DFT results

We ran B3LYP-D4/C-PCM on intermediate II of the aqueous-phase hydrolysis of Si–O in Si(OH)3–OSi(OH)2F (SiO2 cluster) (3 further explicit waters, in pure water, associative path; at this point: adduct) and found that its Si–O_LG distance (LG: leaving group) is 1.762 Å.